Q: What does DFT (r2SCAN) give for Al on Zn's site next to Cu on Zn's site in wurtzite ZnO (P63mc) (charge 0, C1 symmetry, local vibrational mode: the 6th highest of 7, in a phonon gap) (remark: the structure may be metastable in r2SCAN)?
A: The mode kinetic energy fraction on O at 1.75 Å from the defect's Al is 0.03 and the angle between the c axis and the displacement of the defect Al atom is 88 °.

Task: estimate the DFT (r2SCAN) result for Si incorporated on the Hf sublattice complexed with Si incorporated on the Hf sublattice in baddeleyite-type hafnia (charge +1, C1 symmetry, local vibrational mode: the highest of 2, mainly a stretch of O-Si).
Answer: mode kinetic energy fraction on O at 1.64 Å from the defect's Si 0.74, mode kinetic energy fraction on the defect Si with the shorter nearest-neighbor Si–O distance 0.17 and mode kinetic energy fraction on O at 1.71 Å from the defect's Si 0.03